Calculations on an O atom (bonded to 1 In and 2 Ga at 1.82 to 2.14 Å) in amorphous indium gallium oxide with an atomic In:Ga ratio of 3:1 (defect-free, melt-quenched sample 7) with r²SCAN with semicore states (remark: such values missed their lab check; a learned potential made the glass) yield an electric quadrupole coupling constant C_Q of the O-17 nucleus of 4.79 MHz. Calculations on an O atom (of a hydroxyl; neighbours Zn at 1.94 Å (which has 4 O), Zn at 2.04 Å (4 O), Zn at 2.14 Å (4 O); H at 0.971 Å; 0.97 Å from the defect) at an O vacancy holding two H (charge +2; as one H on metal and a hydroxyl; the missing O was bonded to 1 Ga and 3 Zn; nearest metals Ga at 1.7 Å, Zn at 2.1 Å, Zn at 2.3 Å, Zn at 2.9 Å and Ga at 3.4 Å) in amorphous Ga-Zn oxide (Ga:Zn = 1:2) with DFT (r2SCAN) (remark: such values missed their lab check; a learned potential made the glass) yield an electric quadrupole coupling constant C_Q of the O-17 nucleus of -6.08 MHz and an electric-field-gradient (EFG) asymmetry η of 0.38. With LAK on r²SCAN geometries, we obtain for an O atom (bonded to 1 In and 2 Zn; 2.83 Å from the defect) at an O vacancy holding one H (charge -1; as H on metal; the missing O was bonded to 3 In and 1 Ga; nearest metals In at 2.2 Å, In at 2.6 Å, Ga at 2.7 Å, In at 2.8 Å and In at 3.3 Å) in amorphous indium gallium zinc oxide with an atomic ratio of In:Ga:Zn = 5:1:6 (remark: such values missed their lab check; a learned potential made the glass; it may ionize in a larger cell; metals trap two of the electrons, and in HSE06 such forms are almost never as stable as charge +1) an electric quadrupole coupling constant C_Q of the O-17 nucleus of 3.68 MHz. With r²SCAN with semicore states, we obtain for an O atom (bonded to 2 Ga and 1 Zn at 1.83 to 1.93 Å) (the higher in coupling of 2 such) in amorphous gallium zinc oxide with an atomic Ga:Zn ratio of 2:1 (defect-free, melt-quenched sample 8) (remark: such values missed their lab check; a learned potential made the glass) an electric quadrupole coupling constant C_Q of the O-17 nucleus of 5.29 MHz. With LAK on r²SCAN geometries, we obtain for an O atom (bonded to 1 In, 1 Ga and 2 Zn at 1.88 to 2.23 Å) in amorphous indium gallium zinc oxide with an atomic ratio of In:Ga:Zn = 2:1:2 (defect-free, melt-quenched sample 5) (remark: such values missed their lab check; a learned potential made the glass) an electric quadrupole coupling constant C_Q of the O-17 nucleus of -2.22 MHz. With r²SCAN with semicore states, we obtain for an O atom (bonded to 2 Ga and 1 Zn at 1.85 to 1.95 Å) (the lower in coupling of 2 such) in amorphous Ga-Zn oxide (Ga:Zn = 1:1) (defect-free, quenched sample 8) (remark: such values missed their lab check; a learned potential made the glass) an electric quadrupole coupling constant C_Q of the O-17 nucleus of 4.92 MHz. Calculations on an O atom (bonded to 1 In and 3 Zn; 3.55 Å from the defect) at interstitial H (charge -1; as H on metal; nearest metals Zn at 1.7 Å, In at 1.9 Å, In at 2.8 Å, Zn at 2.8 Å and Zn at 2.9 Å) in amorphous indium zinc oxide with an atomic In:Zn ratio of 1:5 with DFT (r2SCAN) (remark: such values missed their lab check; a learned potential made the glass; usually not the lowest form at this charge) yield an electric quadrupole coupling constant C_Q of the O-17 nucleus of 1.03 MHz and an electric-field-gradient (EFG) asymmetry η of 0.27. Calculations on an O atom (bonded to 1 In and 2 Ga at 1.86 to 2.23 Å) in amorphous In-Ga-Zn oxide (In:Ga:Zn = 3:2:1) (defect-free, quenched sample 4) with LAK on r²SCAN geometries (remark: such values missed their lab check; a learned potential made the glass; the sign means little, as η is near 1) yield an electric quadrupole coupling constant C_Q of the O-17 nucleus of -3.90 MHz. Calculations on an O atom (bonded to 1 In and 2 Ga at 1.83 to 2.16 Å) (the higher in coupling of 2 such) in amorphous indium gallium oxide with an atomic In:Ga ratio of 1:1 (defect-free, melt-quenched sample 6) with LAK on r²SCAN geometries (remark: such values missed their lab check; a learned potential made the glass) yield an electric quadrupole coupling constant C_Q of the O-17 nucleus of 5.30 MHz. Calculations on an O atom (bonded to 3 Ga; 3.70 Å from the defect) at interstitial H (charge -1; as a hydroxyl; nearest metals Ga at 2.5 Å, Ga at 2.7 Å, In at 2.7 Å, In at 2.7 Å and Zn at 2.8 Å) in amorphous In-Ga-Zn oxide (In:Ga:Zn = 1:4:1) with LAK on r²SCAN geometries (remark: such values missed their lab check; a learned potential made the glass; metals trap two of the electrons, and in HSE06 such forms are almost never as stable as charge +1; includes a lasting rearrangement of the glass) yield an electric quadrupole coupling constant C_Q of the O-17 nucleus of 5.05 MHz. Calculations on an O atom (neighbours In at 2.08 Å (which has 4 O), In at 2.10 Å (6 O), In at 2.15 Å (5 O); 2.6 Å from the defect) at an O vacancy holding two H (charge 0; as two H on metals; the missing O was bonded to 2 In and 2 Ga; nearest metals Ga at 2.2 Å, In at 2.3 Å, In at 2.4 Å, Ga at 2.5 Å and In at 3.4 Å) in amorphous indium gallium zinc oxide with an atomic ratio of In:Ga:Zn = 2:3:1 with DFT (r2SCAN) (remark: such values missed their lab check; a learned potential made the glass) yield an electric quadrupole coupling constant C_Q of the O-17 nucleus of 4.89 MHz and an electric-field-gradient (EFG) asymmetry η of 0.21. Calculations on an O atom (bonded to 3 In; 3.62 Å from the defect) at an O vacancy (charge +2; the missing O was bonded to 2 In and 1 Zn; nearest metals Zn at 1.5 Å, In at 2.1 Å, Zn at 2.7 Å, In at 2.9 Å and Zn at 3.1 Å) in amorphous indium zinc oxide with an atomic In:Zn ratio of 2:1 with HSE06 on r²SCAN geometries (remark: such values missed their lab check; a learned potential made the glass) yield an electric quadrupole coupling constant C_Q of the O-17 nucleus of 5.83 MHz.